Computed values

With r2SCAN on HSE06 geometries, we obtain for the N-N pair (N_i–N_i) in wurtzite AlN (space group P63mc, hexagonal) (q = +1, S = 1/2, approximately C1 symmetry) a spin population summed over all Al atoms of 0.07 electrons and a spin population summed over all N atoms of 0.93 electrons.
With CCSD(T)//ωB97X-D3(BJ), we obtain for the gas-phase protolysis SiH2ClCH3 + H2 → SiH3Cl + CH4 an enthalpy of reaction at 298 K of -6.7 kJ/mol.
Calculations on the reaction O-AlBr2* + H2O → O-AlBr(OH)* + HBr (co-reactant's ligand exchange; following O-H* + AlBr3 → O-AlBr2* + HBr; the grafted Al is bonded to one O and two OH of the surface) on hydroxylated α-Al2O3(0001), with 15.3 bridging OH per nm² (1.37 nm² cell) with transition-state theory on ωB97M-V//r2SCAN+rVV10 (remark: r2SCAN+rVV10 missed its lab check on barriers; a lower path may exist; the products lie above the transition state; the saddle may be that of another motion) yield a log₁₀ of the rate of crossing the barrier from the gas, per free site, in s⁻¹, at p = 1 Torr and T = 200 °C of 5.0, a log₁₀ of the rate of crossing the barrier from the gas, per free site, in s⁻¹, at p = 1 Torr and T = 300 °C of 4.7, a log₁₀ of the rate of crossing the barrier from the gas, per free site, in s⁻¹, at p = 1 Torr and T = 400 °C of 4.5, a lg(k/s⁻¹), adsorbed state → TS, at 100 °C of 7.2, a lg(k/s⁻¹), adsorbed state → TS, at 200 °C of 8.6 and a lg(k/s⁻¹), adsorbed state → TS, at 300 °C of 9.5.
Calculations on the gas-phase reaction TiEt4 + H2S → TiEt3(SH) + C2H6 with transition-state theory on r2SCAN-D4//PBE0-D3(BJ) (remark: not checked against measurements; the barrier from the reactants' complex may be much higher) yield a log10 of the pseudo-first-order rate constant in s⁻¹ at 100 Pa of co-reactant and 200 °C of -0.7 and a log10 of the pseudo-first-order rate constant in s⁻¹ at 100 Pa of co-reactant and 400 °C of -0.1.
Calculations on the gas-phase ion-pair formation e⁻ + S(OH)(OtBu) → S(OtBu)⁺ (as loosely held pieces) + OH⁻ + e⁻ with r2SCAN-D4//ωB97X-D3(BJ) (remark: not checked against measurements) yield a thermochemical reaction threshold ΔE(0 K) of 9.00 eV.
With ωB97X-D3(BJ), we obtain for gaseous MoO2(OH)2 a dipole moment of 2.46 D.
Calculations on a Ga atom (neighbours O at 1.83, 1.85 and 1.86 Å; H at 1.56 Å; nearest metal Ga at 2.87 Å; 1.56 Å from the defect) at an O vacancy holding one H (charge +1; as H on metal; the missing O was bonded to 2 Ga and 1 Zn; nearest metals Ga at 1.6 Å, Zn at 2.3 Å, Ga at 2.8 Å, Ga at 2.8 Å and Ga at 3.2 Å) in amorphous Ga-Zn-O with Ga:Zn = 5:1 with HSE06 on r2SCAN geometries (remark: such values missed their lab check; a learned potential made the glass) yield a ⁷¹Ga quadrupolar coupling constant C_Q of -22.0 MHz and a quadrupolar asymmetry of 0.44.
Calculations on surface decomposition of SiBrI* to SiBr* + I* on the Si termination of Mo5Si3(110) with optB88-vdW//rev-vdW-DF2 (remark: not checked against measurements) yield a ΔE_rxn (species adsorbed separately) of -0.59 eV.
Calculations on the gas-phase protolysis Pt(MeCp)(CH3)F2 + HF → Pt(MeCp)F3 + CH4 with ωB97M-V//ωB97X-D3(BJ) yield a quantum tunnelling correction factor at 100 °C from the Eckart model for the highest transition state of 1.9, a quantum tunnelling correction factor at 200 °C from the Eckart model for the highest transition state of 1.5, a quantum tunnelling correction factor at 300 °C from the Eckart model for the highest transition state of 1.3 and a quantum tunnelling correction factor at 400 °C from the Eckart model for the highest transition state of 1.2.
With rev-vdW-DF2 on r2SCAN+rVV10 geometries, we obtain for the reaction Zr-O + HBr → Zr-Br + H-O of one molecule with one Zr-O bond in ZrO2 glass (single typical site: bond length 2.18 Å, Zr under attack with 7 O neighbors, departing O with 3 Zr neighbors and angles to the bond of 102° and 103°) (remark: barely checked against measurements; a learned potential made the glass; other bonds change too; probably about 0.2 eV too low, to judge by coupled cluster on molecules; the search is unsure in glasses with a metal; the attacked bond doesn't fully break) an E(TS) − E(free molecule) − E(empty glass) of 4.19 eV and a barrier to reaction from the molecule's energetically most favourable state beside the bond of 0.18 eV.
Calculations on an In atom (with a share of the trapped electrons; neighbours O at 2.12, 2.14, 2.20, 2.24 and 2.36 Å; nearest metal Ga at 3.08 Å; 2.83 Å from the defect) at interstitial H (charge -1; as a hydroxyl; nearest metals In at 2.5 Å, Ga at 2.7 Å, In at 2.8 Å, In at 2.8 Å and Ga at 2.9 Å) in amorphous In-Ga-O with In:Ga = 2:1 with LAK ΔSCF on r2SCAN geometries (remark: not checked against measurements; a learned potential made the glass; it may ionize in a larger cell; metals trap two of the electrons, and in HSE06 such forms are almost never as stable as charge +1; includes a lasting rearrangement of the glass; without the cell's charged background, about 0.2 eV higher per unit of positive charge) yield a ΔEB(In 3d) with respect to the pristine-film In average of -0.19 eV.
Calculations on OH⁻ attack, with N(CH3)4⁺ present, on the Si-O bond of the BSG cluster Si(OH)3-OB(OH)2 in water (3 additional explicit water molecules, 1 M preassociated etchant, associative pathway) with ωB97M-V/SMD//B3LYP-D4 (remark: this method missed its lab check) yield an electronic energy of the entrance-channel complex relative to the separated-reactant asymptote of -108.8 kJ/mol, an electronic energy of the first transition structure (Si–O formation accompanied by 2 H transfers) measured from the reactants at infinite separation of -52.4 kJ/mol, an electronic energy of the intermediate adduct with respect to the isolated reactants of -97.8 kJ/mol, a second-step (Si–O bond scission) transition-state electronic energy relative to the reactants at infinite separation of -69.4 kJ/mol and an electronic energy of the post-reaction complex with respect to the separated reactants of -104.9 kJ/mol.
With harmonic transition-state theory on RPBE//rev-vdW-DF2, we obtain for N2H4(ads) → NH2NH(ads) + H(ads) on Rh(211) with 1.7 nm⁻² of preadsorbed hexafluoroacetylacetonate (1.78 nm² cell, hfac: hexafluoroacetylacetonate) (remark: the layer has a lower arrangement that the search missed; the barrier may be too high, as the path starts above the reactants' lowest state; the layer rearranges into a higher form than its reference, and a lower one may exist; the search may have missed a lower arrangement of the layer; any barrier to entering the layer is left out) a log10(reaction probability per collision from the gas) at 300 °C, site blocking by the layer ignored of -5.1.
Calculations on a W atom occupying an Al lattice site (WAl) in cubic Al3InAs4 (space group P-43m, cubic) (ordered alloy) with r2SCAN with HSE06 band edges (remark: spin-orbit coupling matters here, and is left out; less sure for a partly filled d or f shell) yield a (+1/0) CTL above the VBM of 1.28 eV, a (+1/0) CTL below the CBM of 0.87 eV, a (0/-1) CTL above the VBM of 1.98 eV and a (0/-1) CTL below the CBM of 0.17 eV.
With PBEsol, we obtain for hexagonal Be (space group P63/mmc, hexagonal) (sheared along [2-1-10] on (0001), cell otherwise free to relax) a true stress in shear at 1.4% strain of 2.34 GPa, a true stress in shear at 3.5% strain of 5.78 GPa, a true stress in shear at 7% strain of 11.1 GPa, a true stress in shear at 10.5% strain of 15.4 GPa, a true stress in shear at 14% strain of 18.5 GPa and a true stress in shear at 15.8% strain of 19.3 GPa.
Calculations on H_i near the o-Hf0.5Zr0.5O2(100)/a-Al2O3 interface (0.9 Å into the orthorhombic Hf0.5Zr0.5O2 from interface 2, bonded to 1 O at charge +1, bonded to 1 Al + 1 Hf + 1 Zr at charge -1) with HSE06 (remark: one site in one model; a metastable level; the H stays a proton, with its electrons on the stack's own atoms; this method missed its lab check) yield a (+1/0) charge transition level above the VBM of orthorhombic Hf0.5Zr0.5O2 of 4.99 eV, an E_CBM(orthorhombic Hf0.5Zr0.5O2) − ε(+1/0) of 0.57 eV, an Et − Ev (+1/0), a-Al2O3 of 4.50 eV, an Ec − E(+1/0), amorphous Al2O3 of 0.94 eV, a (0/-1) charge transition level above the VBM of orthorhombic Hf0.5Zr0.5O2 of 2.47 eV and an E_CBM(orthorhombic Hf0.5Zr0.5O2) − ε(0/-1) of 3.09 eV.